DFT results

amorphous Ta2O5 with 4.7 OH/nm², MoCl5 adsorbed on a full inhibitor layer of acetic acid (bound by AcOH + OH* → C2H3O2* + H2O; 3.9 per nm²), less one molecule per cell,, 1.27 nm² cell by r²SCAN+rVV10 (remark: one patch of a glass that a learned potential made; the slab has a lower form) → shortest distance from the molecule's Cl to the surface's Ta 3.01 angstrom, shortest Mo–O distance between the molecule and an inhibitor (Mo in the molecule, O in the inhibitor) 2.02 angstrom, z(Mo, precursor) − z(top heavy atom, undisturbed layer) -1.6 angstrom, adsorbate net charge from Bader analysis -0.20 e